Computed values

formula & symmetry & system & functional & remark & result \\
\hline
α-Al2O3 & R-3c & Cl on O's site next to interstitial O, charge +1 & DFT-r2SCAN & such values missed their lab check & ΔE_B(O 1s) w.r.t. perfect bulk (initial-state approx., 1 atom, 1.4 Å from defect center) 1.82 eV; ΔE_B(O 1s) w.r.t. perfect bulk (initial-state approx., 1 atom, 1.7 Å from defect center) 2.49 eV; ΔE_B(O 1s) w.r.t. perfect bulk (initial-state approx., 1 atom, 2.2 Å from defect center) 0.46 eV; ΔE_B(O 1s) w.r.t. perfect bulk (initial-state approx., 1 atom, 2.3 Å from defect center) 0.45 eV; ΔE_B(O 1s) w.r.t. perfect bulk (initial-state approx., 1 atom, 2.5 Å from defect center) 0.36 eV; ΔE_B(O 1s) w.r.t. perfect bulk (initial-state approx., 1 atom, 2.8 Å from defect center) 0.86 eV \\
individual Cr atom on free-standing graphene with a pore-6 defect (six atoms of one ring removed) and 6 O substitutionals on the rim sites & - & - & r2SCAN+rVV10 & not checked against measurements; the atom falls into the opening, which then holds it; leaving the opening costs more & trans-sheet penetration energy barrier measured from the as-landed position 0.00 eV \\
adsorbed Nb(CH3O)5 + adsorbed H → adsorbed Nb(CH3O)4 + adsorbed CH3OH on Si-terminated NbSi2(10-12) & - & - & RPBE//rev-vdW-DF2 & the barrier may be far too high, as the path may not begin at the reactant's lowest pose & activation barrier with respect to the separately adsorbed reactants 1.34 eV \\
β-Si3N4(0001) with 6.0 NH2 and 6.0 NH per nm² & - & O atom (in C4H8O; bonded to C, and to Si of the surface) of reacted butanal (turned into C4H10NO (with NH2 from the slab, on Si)), coverage 0.67 per nm² & HSE06 ΔSCF on r2SCAN+rVV10 geometries & not checked against measurements; other products may be lower & core-level O 1s binding-energy shift (relative to O bonded to C in gaseous butanal) -2.44 eV \\
monoclinic ZnGaInO4 & P2/m, monoclinic & Va(O)–Sn(Ga) center, cation-ordered model, O sublattice site surrounded by 1 Ga + 3 In at 2.15 Å on average, spin moment 0 μB at charge +3 and 1 μB at charge +2, higher-energy local minimum at charge +2 & HISS & one charge is never the lowest (negative U); the pair isn't bound at some charges; from an extrapolated curve; such values missed their lab check & E(q = +2, R_eq of q = +3) − E(q = +2, R_eq of q = +2) 1.42 eV; HR factor, q = +2, starting at the q = +3 geometry 62 \\
H-passivated Si0.75Ge0.25(001)-2×1, except at the reaction site, pseudomorphic to Si with −1.0% in-plane strain & - & reaction Si2H6(g) → SiH3* + SiH3* (dissociative adsorption) at the two atoms of one dimer (bare Si and bare Si), 2.36 nm² supercell & transition-state theory on HSE06-D3(BJ)//r2SCAN+rVV10 & r2SCAN+rVV10 missed its lab check on barriers; one random arrangement of the alloy & log10 r (r in s⁻¹ per free site), from the gas phase at 1 Torr and 400 °C 2.1; log10 r (r in s⁻¹ per free site), from the gas phase at 1 Torr and 600 °C 2.1; log10 r (r in s⁻¹ per free site), from the gas phase at 1 Torr and 800 °C 2.2; log10 r (r in s⁻¹ per free site), from the gas phase at 1 Torr and 1000 °C 2.3; log10(k/s⁻¹) from the adsorbed state at 400 °C 8.6; log10(k/s⁻¹) from the adsorbed state at 600 °C 9.5 \\
amorphous In-Zn oxide (In:Zn = 1:3) & - & O atom (bonded to 1 In and 3 Zn; 3.59 Å from the defect) at interstitial H (charge -1; as a hydroxyl; nearest metals Zn at 2.4 Å, Zn at 2.4 Å, In at 2.5 Å, In at 2.6 Å and Zn at 3.4 Å) & DFT-r2SCAN & not checked against measurements; a learned potential made the glass; it may ionize in a larger cell; metals trap two of the electrons, and in HSE06 such forms are almost never as stable as charge +1; without the cell's charged background, about 0.2 eV higher per unit of positive charge; with the core hole its sign may differ & O 1s binding energy shift without final-state effects, relative to the O average in the defect-free film 0.13 eV; initial-state O 1s core-level shift (CLS) from the same atom's binding energy in the pristine structure -0.08 eV \\
SiMe3(NHSiMe3) adsorbed on bare monoclinic HfO2(-111) & - & coverage 0.76 per nm², reacted: split into SiC3H9 (on O) and SiC3H10N (on Hf), 1 Si-N bond opened & HSE06-D3//r2SCAN+rVV10 & not checked against measurements; other products may be lower & adsorption energy of the reacted state relative to the gas-phase molecule (negative if exothermic) -2.68 eV \\
α-cristobalite SiO2(101) with 4.9 single silanols per nm² & - & Mo atom (in C8H19MoN2; bonded to H and 2 N, and to O of the surface) of the adsorbed product of the step O-Mo(NtBu)2(NMe2)* → O-MoH(NtBu)2* + MeN=CH2 (earlier: Mo(NtBu)2(NMe2)2 binds at O-H and loses NMe2 as HNMe2), coverage 0.61 per nm² & HSE06 ΔSCF on r2SCAN+rVV10 geometries & its lab check passed, but had no case like this; its calibration, in a metal, may not carry over; the product may have lower forms; less sure for a transition metal in a compound & molybdenum 3d5/2 ionisation energy referred to the adsorbate-free surface's vacuum level after calibration against a single measured line 236.46 eV \\
Mo(110), with half a layer of O in threefold hollows (2×1) & - & Cl atom (bonded to Al, and to 2 Mo of the surface) of intact adsorbed AlMe2Cl, coverage 0.89 per nm² & r2SCAN+rVV10 & at best metastable, as a reacted form is lower & length of the Cl–Al bond 2.43 Å; shortest Cl(adsorbate)–Mo(surface) bond length 2.61 Å; longest Cl–Mo bond length to the surface 2.64 Å; vertical offset Δz from the highest non-H atom of the pre-adsorption surface 1.2 Å \\
gaseous SiMe3(NHtBu) & - & name: (tert-butylamino)trimethylsilane & binary-encounter-Bethe (BEB) theory on Hartree-Fock orbitals with an ωB97M-V threshold & not checked against measurements & total electron-impact ionization cross section at 70 eV 24.6 Å²; total electron-impact ionization cross section at 100 eV 23.9 Å²; total electron-impact ionization cross section at 200 eV 18.9 Å²; total electron-impact ionization cross section at 500 eV 11.0 Å²; total electron-impact ionization cross section at 1000 eV 6.63 Å² \\
a-GaZnO (Ga:Zn = 1:1) & - & Zn atom (bonded to 4 O; 3.72 Å from the defect) at an O vacancy holding two H (charge 0; as two H on metals; the missing O was bonded to 2 Ga and 2 Zn; nearest metals Ga at 1.9 Å, Zn at 2.3 Å, Zn at 2.7 Å, Zn at 3.0 Å and Ga at 3.0 Å) & DFT-r2SCAN & not checked against measurements; a learned potential made the glass; with the core hole its sign may differ & Zn 1s binding energy shift without final-state effects, relative to the Zn average in the defect-free film -0.86 eV; initial-state Zn 1s core-level shift (CLS) from the same atom's binding energy in the pristine structure -0.12 eV \\
gas-phase reaction BF3(CO) → BF3 + CO & - & - & ωB97M-V//PBE0-D3(BJ) & this method missed its lab check; a ligand is only loosely held & bond strength as the dissociation enthalpy at T = 298 K 7.9 kJ mol⁻¹; free energy change ΔG for the reaction at 298 K, 1 bar -24 kJ mol⁻¹; free energy change ΔG for the reaction at 500 K, 1 bar -48 kJ mol⁻¹; free energy change ΔG for the reaction at 700 K, 1 bar -72 kJ mol⁻¹ \\
SiH3CH2CHCH2 adsorbate on PtSi(011) with Si termination, indexed with axes b < a < c & - & - & RPBE//rev-vdW-DF2 & the same calculation in rev-vdW-DF2 missed its lab check on binding energies & Gibbs free energy change on adsorption (harmonic) at 200 °C and 10 Pa 0.61 eV; Gibbs free energy change on adsorption (harmonic) at 300 °C and 10 Pa 0.90 eV; Gibbs free energy change on adsorption (harmonic) at 400 °C and 10 Pa 1.18 eV \\
cubic OsAl & No. 221 & aluminum-site chlorine & DFT-PBEsol & not checked against measurements & relative formation energy of Cl (most stable site = 0) under extreme Os-rich conditions, at which a native defect forms at no energy cost 0.00 eV; relative formation energy of Cl (most stable site = 0) under extreme Al-rich conditions, at which a native defect forms at no energy cost 1.82 eV; formation energy relative to the most stable Cl site, at the midpoint of the chemical potential range 0.75 eV \\
Ru(0001) (clean surface) & - & HfCl4 adsorbed on a full inhibitor layer of isopropanol (bound by iPrOH → C3H7O* + ½ H2; 3.8 per nm²), surface cell area 1.57 nm² & transition-state theory on optB88-vdW//r2SCAN+rVV10 & not checked against measurements; it binds more strongly between the inhibitors; rates may be too high at low temperature; with estimated vibrations & log10[k_des,mol (s⁻¹)] at 150 °C 11.6; log10[k_des,mol (s⁻¹)] at 250 °C 12.6 \\
Al-doped antipolar orthorhombic Pbca Hf0.5Zr0.5O2 with 6.25% Al on the cation sites and 1.56% charge-compensating O vacancies on the O sites & - & on a (111) polar-phase template at -3% epitaxial strain, in its own energetically favored orientation, one Hf15Zr15Al2O63 quasirandom configuration & r2SCAN+rVV10 & - & average Bader charge per Al atom 2.59 e; average Bader charge per Hf atom 2.72 e; average Bader charge per Zr atom 2.68 e; average Bader charge per O atom -1.37 e \\
clean (100) surface of MgO & - & F atom (bonded to W; one of 2 alike) of intact adsorbed WF6, adsorption density 0.71 nm⁻² & PBEsol ΔSCF on r2SCAN+rVV10 geometries & not checked against measurements; a bond of the surface opens; less sure, as electrons probably drifted into a level that the hole pulls down & F 1s XPS chemical shift referenced to the F atom bonded to W in the free WF6 molecule -3.64 eV \\
Si & - & Zn(Si)–Ge(Si) center, charge 0, spin 1, about Cs symmetry, nucleus: Si with 4 Si at 2.36 Å, 3.83 Å from the atom with the most spin, mean of 2 alike & DFT-HSE06 & the ground state is unsure & N↑ − N↓ in the atom's Voronoi cell 0.035 electrons; spin-up minus spin-down s occupation in the atom's PAW sphere 0.002 electrons; net p-electron spin within the atom's projector augmented-wave sphere 0.015 electrons; integrated d spin density inside the atomic PAW sphere 0.001 electrons \\
N occupying the oxygen site in amorphous 3:1:2 In-Ga-Zn oxide & - & O site, originally CN = 3 with r(O–Zn) = 1.93, 1.94 Å and r(O–In) = 2.05 Å & HSE06 (relaxed in HSE06) & a learned potential made the glass; not checked against measurements, and a related check on crystals missed; one site in one model & effective two-electron correlation energy (U_eff) 0.51 eV \\
AlN & - & Co(Al) defect, neutral defect with 4 unpaired electrons & HSE06 (partly with r2SCAN force constants) + T-matrix & not checked against measurements; leaves out scattering by the defect's spin or reorientation & resonant frequency of phonon–defect scattering 4.9 THz \\
wurtzite AlN with Lu on 8.33% of the cation sites & - & (0001) film at -3% biaxial strain, one quasi-random Al44Lu4N48 cell, lowest unconstrained path found for polarization reversal in 48 formula units & r2SCAN+rVV10 & not checked against measurements & polarisation switching barrier 83.4 meV per formula unit \\
the gas-phase abstraction WCl6 + H → WCl5 + HCl & - & - & transition-state theory with Eckart tunneling on CCSD(T)//ωB97X-D3(BJ) & not checked against measurements; a lower saddle may exist; strong spin-orbit coupling is left out; its basis overbinds saddles with such heavy atoms, so the barrier is probably too low & common logarithm of the high-pressure limiting rate coefficient in cm³ molecule⁻¹ s⁻¹ at 100 °C -10.6; common logarithm of the high-pressure limiting rate coefficient in cm³ molecule⁻¹ s⁻¹ at 200 °C -10.3; common logarithm of the high-pressure limiting rate coefficient in cm³ molecule⁻¹ s⁻¹ at 300 °C -10.1; common logarithm of the high-pressure limiting rate coefficient in cm³ molecule⁻¹ s⁻¹ at 400 °C -10.0 \\
Cr in place of Al at the 180° domain wall on (11-20) in wurtzite AlN & - & the armchair inversion boundary, charge 0, one defect per 107 Å² of wall, wall moving held flat & LDA on r2SCAN+rVV10 geometries & not checked against measurements; one structure has almost no gap & ΔE‡ of the domain-wall step through the defect, easier direction 1.784 eV; E_a for the wall step through the defect, harder direction 1.785 eV; overall activation energy for the domain wall to cross the defect, easier direction 2.197 eV; overall DW propagation barrier across the defect site (harder direction) 2.209 eV \\
Hf-doped wurtzite GaN with Hf on 18.8% of cation sites and charge-compensating vacancies on 6.25% of cation sites & - & stress-free, Ga36Hf9N48 SQS supercell, one configuration & DFT-HSE06 & not checked against measurements & stiffened longitudinal acoustic velocity along c 5.74 km/s \\
gas-phase reaction Cu(thd)2 + NH3 → Cu(NH2)(thd) + Hthd & - & thd: 2,2,6,6-tetramethyl-3,5-heptanedionato & PBE0-D3(BJ) & not checked against measurements & molar enthalpy of reaction, Δ_rH_m, at 298 K 104.3 kJ mol⁻¹; entropy of reaction, ΔS_rxn (T = 298 K, P = 1 bar) 59 J/(mol K) \\
gas-phase dissociative ionization e⁻ + Ti(NMe2)(OH)3 → Ti(OH)3⁺ + NMe2 + 2 e⁻ & - & - & r2SCAN-D4//ωB97X-D3(BJ) & not checked against measurements & thermochemical threshold at 0 K 10.21 eV \\
TiN(001)/a-Al2O3/TiN(001) stack with 5.2 extra O atoms per nm² & - & mean line of the regular Al atoms 3 to 5.5 Å from the metal in the amorphous Al2O3 in a stack & r2SCAN ΔSCF & one small model of the interface; the stack has a lower, rebuilt form; the oxide's binding energies are probably too high & Al 2p BE (vs. E_F, calibrated to one measured line) 74.41 eV \\
gaseous triethoxyarsine (As(OEt)3) & - & C atom (bonded to 3 H and C; one of 3 alike), isolated molecule & PBEsol ΔSCF on r2SCAN+rVV10 geometries & its lab check passed, but lacked some of these elements & C 1s core ionization energy (vacuum-level reference, calibrated using one measured peak) 290.59 eV; C 1s BE shift from C with 4 bonded H neighbors in CH4 vapor -0.25 eV \\
amorphous 10:1:1 indium-gallium-zinc oxide & - & O atom (bonded to 2 In and 1 Zn; 3.66 Å from the defect) at an O vacancy (charge +2; the missing O was bonded to 3 In and 1 Zn; nearest metals Zn at 2.1 Å, In at 2.2 Å, In at 2.3 Å, In at 2.3 Å and Ga at 3.4 Å) & LAK on r2SCAN geometries & such values missed their lab check; a learned potential made the glass & C_Q(¹⁷O) 4.57 MHz \\
cubic ZrN & Fm-3m, cubic & lithium impurity atoms dissolved, chemical potentials bounded by the elemental phases or spontaneous vacancy formation, competing compounds not considered & RPBE on r2SCAN geometries & the same calculation in r2SCAN missed its lab check & Q (V_Zr mechanism, equilibrium, Zr-rich, from the most stable site) 5.12 eV; equilibrium activation energy for diffusion by the Zr vacancy mechanism, relative to its most stable site (N-rich limit) 3.15 eV \\
atomic boron incorporated interstitially just below the Al-terminated (110) facet of Al3Ta & - & areal boron concentration 1.4 nm⁻², lowest-energy configuration with the atom 2.15–5 Å below the surface & BEEF-vdW on rescaled rev-vdW-DF2 geometries & the same calculation in rev-vdW-DF2 missed its lab check on pure metals & reaction energy ΔE for BH3(g) → absorbed B + 3/2 H2(g) (ΔE < 0 exothermic) 0.43 eV; ΔE relative to on-surface B -0.33 eV \\